Computed values

Q: What does r²SCAN give for Co3Al4 in R-3m?
A: The spin stiffness D is 520 meV Å² and the A_exch is 7.3 pJ/m.

Q: What does r²SCAN give for RaPtAsO₆ in P312, trigonal?
A: The spin stiffness D is 84 meV Å² and the A_exch is 0.25 pJ/m.

Q: What does r²SCAN give for Ba2CaPdO6 in Fm-3m?
A: The spin stiffness D is 759 meV Å² and the A_exch is 4.2 pJ/m.

Q: What does r²SCAN give for V₄Ru₃Ir in Pmmm, orthorhombic?
A: The spin stiffness D is 1190 meV Å² and the A_exch is 19 pJ/m.